crystal & theory & remark & interlayer mass-transport rate per path, exchange mechanism, downward, at 25 °C [s⁻¹] & interlayer mass-transport rate per path, exchange mechanism, downward, at 100 °C [s⁻¹] & interlayer mass-transport rate per path, exchange mechanism, downward, at 250 °C [s⁻¹] & interlayer mass-transport rate per path, exchange mechanism, downward, at 400 °C [s⁻¹] \\
\hline
Pd monomer at an A step (square microfacet) on Pt(111) & transition-state theory on PBEsol & the same calculation in r2SCAN+rVV10 missed its lab check on barriers; the prefactor is assumed, and may be tenfold off & 68 & 8700 & 2.2e+06 & 4.8e+07 \\